- IrRhCaP$_{2}$ (C2/m, monoclinic): DFT (r2SCAN) absorptive part of the interband relative permittivity at 3 eV 10, absorptive part of the interband relative permittivity at 5 eV 7.4
- Ba2RhAuZn6 (Fm-3m): DFT (r2SCAN) absorptive part of the interband relative permittivity at 3 eV 13, absorptive part of the interband relative permittivity at 5 eV 5.0
- Cu$_{8}$ZrSc$_{3}$ (P3m1, trigonal): DFT (r2SCAN) absorptive part of the interband relative permittivity at 3 eV 11, absorptive part of the interband relative permittivity at 5 eV 6.8
- SnRh$_{2}$Sc (P4/mmm, tetragonal): DFT (r2SCAN) absorptive part of the interband relative permittivity at 0.5 eV 45, absorptive part of the interband relative permittivity at 0.75 eV 25, absorptive part of the interband relative permittivity at 1 eV 14, absorptive part of the interband relative permittivity at 1.25 eV 14, absorptive part of the interband relative permittivity at 1.5 eV 19, absorptive part of the interband relative permittivity at 2 eV 16
- Bi$_{4}$ScY$_{2}$La (P2/m, monoclinic): r2SCAN+rVV10 absorptive part of the interband relative permittivity at 3 eV 13, absorptive part of the interband relative permittivity at 5 eV 9.1
- IrO2F (Cc): DFT (r2SCAN) absorptive part of the interband relative permittivity at 0.5 eV 89, absorptive part of the interband relative permittivity at 0.75 eV 53, absorptive part of the interband relative permittivity at 1 eV 26, absorptive part of the interband relative permittivity at 1.25 eV 18, absorptive part of the interband relative permittivity at 1.5 eV 8.0, absorptive part of the interband relative permittivity at 2 eV 2.3
- dizirconium carbide (Zr$_{2}$C) (P-3m1, trigonal): DFT (r2SCAN) absorptive part of the interband relative permittivity at 3 eV 14, absorptive part of the interband relative permittivity at 5 eV 9.0
- SrMg9Ga3 (C2/m): DFT (r2SCAN) absorptive part of the interband relative permittivity at 3 eV 7.6, absorptive part of the interband relative permittivity at 5 eV 1.8